Calculated properties

Formula & Symmetry & Case & Functional & Remark & Result \\
\hline
SiC & P6₃mc & sodium interstitial at the 90-degree Si-core basal-plane Shockley partial, 4H polytype, Burgers vector 1/3⟨1-100⟩, line along ⟨11-20⟩, glide plane (0001), core structure: glide set, with the single-period reconstruction, one defect per 12.3 Å of line & dielectric-dependent r²SCAN hybrid on r²SCAN geometries & the same calculation in r2SCAN missed its lab check in Si; the clean core has a lower form, which was corrected for & dislocation binding energy of the defect with charge +1, positive if attractive 1.93 eV \\
Si & Fd-3m & Ru_Si at the perfect screw dislocation, Burgers vector 1/2⟨110⟩, line along ⟨110⟩, core structure: glide set, reconstructed with a double period, one defect per 15.4 Å of line & HSE06 on r²SCAN geometries & the same calculation in r2SCAN missed its lab check & defect–dislocation binding energy at E_F = E_V + 0.22 eV, positive for attraction 0.31 eV; defect–dislocation binding energy at E_F = E_V + 0.95 eV, positive for attraction 0.87 eV \\